- LaCuGeH in P-3m1: linear response in PBEsol electron-phonon interaction constant λ 0.40
- BaGe₂ in P3̄m1, #164: linear response in PBEsol electron-phonon interaction constant λ 0.18
- La5ThIn2 in I4/mmm: linear response in PBEsol electron-phonon interaction constant λ 1.59
- AgAlLi₂ in F4̄3m, #216: linear response in PBEsol electron-phonon interaction constant λ 0.35
- InNbTi₂ in Fm3̄m, #225: linear response in PBEsol electron-phonon interaction constant λ 0.40
- Li₄Si in I4/m, #87: linear response in r2SCAN electron-phonon interaction constant λ 0.19
- Ca₂GaSi₃ in P3m1, #156: linear response in PBEsol electron-phonon interaction constant λ 0.98
- Ba₂HgPd in Fm3̄m, #225: linear response in PBEsol electron-phonon interaction constant λ 0.67
- Ge₂Zr in Cmcm, #63: linear response in r2SCAN electron-phonon interaction constant λ 0.30
- InPb₃Te₄ in Pm3̄m, #221: linear response in PBEsol electron-phonon interaction constant λ 1.44
- HgInNb₃Ti₃ in Pmm2, #25: linear response in PBEsol electron-phonon interaction constant λ 0.54
- Au₄Lu in I4/m, #87: linear response in PBEsol electron-phonon interaction constant λ 0.21
- SSiZr in I4/mmm, #139: linear response in PBEsol electron-phonon interaction constant λ 0.30
- Cd2Pb3 in I4/mmm: linear response in PBEsol electron-phonon interaction constant λ 1.42
- Ra3Au2 in P4/mbm: linear response in PBEsol electron-phonon interaction constant λ 0.20
- MgCu2-type Al₂Ca: linear response in r2SCAN electron-phonon interaction constant λ 0.34